At the PBEsol level, Mn4FeRu3Ni4In4 (P-43m) shows a net moment of 1.02 μB/atom.

At the PBEsol level, TaCo<sub>2</sub> (Fd-3m, #227) (+1.5% biaxial strain parallel to (001)) shows a net moment of 0.21 μB/atom.

At the LDA level, PtMn (P4/mmm) shows a net moment of 0.00 μB/atom.

According to LDA (VWN), MnTe<sub>2</sub> (P-3m1, #164) has a net moment of 1.01 μB/atom.

At the r2SCAN+rVV10 level, BiNi<sub>2</sub>GaO<sub>6</sub> (R3, #146) shows a net moment of 0.20 μB/atom.

At the v2-sregTM level, Fe<sub>2</sub>OTeCl<sub>2</sub> (Pmmn, #59) (at p = 1 GPa) shows a net moment of 1.22 μB/atom.

At the HSE06 level, ScNiO<sub>3</sub> (Pnma, #62) shows a net moment of 0.20 μB/atom.

According to rVV10, CsOsF<sub>6</sub> (R-3m, #166) (uniaxially strained by -0.5% along [1-100]) has a net moment of 0.38 μB/atom.

According to LDA, UPb3 (P4/mmm) has a net moment of 0.00 μB/atom.

At the OFR2 level, Fe<sub>2</sub>Pt<sub>7</sub> (P-31m, #162) shows a net moment of 0.93 μB/atom.

At the PBEsol level, Hf<sub>3</sub>FeRh<sub>2</sub> (P4/mmm, #123) (remark: doubtful) shows a net moment of 0.06 μB/atom.

According to HSE06, CdFe<sub>2</sub>O<sub>4</sub> (Imma, #74) has a net moment of 0.00 μB/atom.

At the PBEsol level, SrVSb<sub>2</sub> (R-3m, #166) (at the lattice parameters of SrZrSb<sub>2</sub>) shows a net moment of 0.39 μB/atom.

At the PBEsol level, Hf6TiMnPd4 (I4mm) (+3% shear strain between [110] and [001]) (remark: not the ground state) shows a net moment of 0.21 μB/atom.

At the LDA level, ZnNiO<sub>2</sub> (R3m, #160) (parallel (FM) spin order) shows a net moment of 0.48 μB/atom.

According to SOGGA, ReFe<sub>6</sub>Ge<sub>6</sub> (P6/mmm, #191) has a net moment of 0.91 μB/atom.